{"formula": "Pb2Mn2Ba", "sg": "Fmmm", "xc": "DFT-PBEsol", "V/N [Å³ per atom]": 27}